Calculated properties

At the DFT-r2SCAN level, a Te atom occupying an I lattice site (Te_{I}) in a sheet of MnCa2I6 (1 out of 24) shows an ionization potential of 6.15 eV.

According to DFT-HSE06, the (1 1 1) surface of Li2PtH6 (lithium hexahydridoplatinate(IV)) (Fm-3m, No. 225) (d_slab = 3.8 Å) has an ionization potential of 6.90 eV.

According to rVV10, a sheet of TlNbOBr4 (C2) (1 layer) has an ionization potential of 6.78 eV.

At the optB88-vdW level, a (101) film of Ca3W2N6 (about 8 Å thick (on the ordered crystal's own axes), with As for the outermost N) shows an ionization potential of 5.07 eV.

According to rVV10, a sheet of Li2PdBr6 (P-31m) (3 layers) has an ionization potential of 7.05 eV.

At the DFT-PBEsol level, a thin (11-20)-oriented layer of BeRb4P2 (~9 Å thick, indexed on the ordered crystal's axes) shows an ionization potential of 2.55 eV.

According to GAM, the (110) surface of SiS2 (Pna21) (13.9 Å film) has an ionization potential of 6.27 eV.

At the DFT-PBEsol level, the scheelite scandium vanadate(1 0 1) surface (d_slab = 8.8 Å) shows an ionization potential of 6.55 eV.